Simulation summary

## ordered GeSe0.5Te0.5, Br_Se in a sheet, in-plane strain εxx = εyy = +0.75%, 25% Br
TASK results
remark: doubtful
WF: 3.03 eV

## orthorhombic LaNiAu2 (001) surface (space group Cmcm, No. 63), slab thickness = 3.7 Å
PBEsol results
WF: 4.80 eV